DFT results

Within a study of an altermagnet's splitting in HSE06 (with r2SCAN's k-mesh correction), SrReO3 (space group Pnma) is found to have a mean altermagnetic splitting in HSE06 of 0.009 eV.

Within a study of an altermagnet's splitting in HSE06 (with r2SCAN+U's k-mesh correction), MgMn2(BO3)2 (space group #18) (remark: from a coarse k-mesh) is found to have a mean altermagnetic splitting in HSE06 of 0.084 eV.

Within a study of an altermagnet's splitting in HSE06 (with r2SCAN's k-mesh correction), Fe2GeS4 (space group I-42m) is found to have a mean altermagnetic splitting in HSE06 of 0.116 eV.

MnFe2O2F4 (space group #60) was studied in a study of an altermagnet's splitting in HSE06 (with r2SCAN+U's k-mesh correction) (remark: from a coarse k-mesh), where its mean altermagnetic splitting in HSE06 equals 0.003 eV.

MnAs2 (space group #24) was studied in a test of r2SCAN's magnetic order (no splitting calculated), where its mean altermagnetic splitting in HSE06 equals 0.000 eV.

ordered Na0.5Li0.5FeCl3 (space group #31) was studied in HSE06 (remark: from a coarse k-mesh), where its mean altermagnetic splitting in HSE06 equals 0.001 eV.

Within a study of an altermagnet's splitting in HSE06 (with PBEsol's k-mesh correction), Mn2SnS4 (space group #121) is found to have a mean altermagnetic splitting in HSE06 of 0.042 eV.

Within a test of r2SCAN's magnetic order (no splitting calculated), Sr2MgIrO6 (space group I4/m) is found to have a mean altermagnetic splitting in HSE06 of 0.000 eV.

Within a test of r2SCAN+rVV10's magnetic order (no splitting calculated), BaRuO2N (space group #63) is found to have a mean altermagnetic splitting in HSE06 of 0.000 eV.

Within a study of an altermagnet's splitting in HSE06 (with r2SCAN+rVV10's k-mesh correction), CsCrBr2Cl (space group #20) (remark: from a coarse k-mesh) is found to have a mean altermagnetic splitting in HSE06 of 0.005 eV.

Mn2Sb2Te5 (space group #194) was studied in a test of r2SCAN's magnetic order (no splitting calculated), where its mean altermagnetic splitting in HSE06 equals 0.000 eV.

Within a test of r2SCAN+U's magnetic order (no splitting calculated), orthorhombic La2CoO4 is found to have a mean altermagnetic splitting in HSE06 of 0.000 eV.